## Co1 La2 Mg4 Rh1 (#38)
r2SCAN results
orbital-resolved DOS at EF for La 5d (eV⁻¹ per La atom): 0.89
orbital-resolved DOS at EF for La 4f (eV⁻¹ per La atom): 0.11
orbital-resolved DOS at EF for Co 3d (eV⁻¹ per Co atom): 0.62
orbital-resolved DOS at EF for Rh 4d (eV⁻¹ per Rh atom): 0.38

## Hf1 Zn1 Zr6 (#200)
r2SCAN results
orbital-resolved DOS at EF for Hf 5d (eV⁻¹ per Hf atom): 1.33
orbital-resolved DOS at EF for Zr 4d (eV⁻¹ per Zr atom): 1.33
orbital-resolved DOS at EF for Zn 3d (eV⁻¹ per Zn atom): 0.014

## Ba1 Pt1 Si3 (#107)
r2SCAN results
orbital-resolved DOS at EF for Ba 5d (eV⁻¹ per Ba atom): 0.21
orbital-resolved DOS at EF for Pt 5d (eV⁻¹ per Pt atom): 0.21
orbital-resolved DOS at EF for Si 3p (eV⁻¹ per Si atom): 0.31

## LaCu3Al2 (Cmmm)
r2SCAN results
orbital-resolved DOS at EF for La 5d (eV⁻¹ per La atom): 0.72
orbital-resolved DOS at EF for La 4f (eV⁻¹ per La atom): 0.090
orbital-resolved DOS at EF for Cu 3d (eV⁻¹ per Cu atom): 0.098
orbital-resolved DOS at EF for Al 3p (eV⁻¹ per Al atom): 0.46